First-principles data

r²SCAN gives MgTa₂N₄ (Cmcm) a heat of formation of -1.2 eV/atom.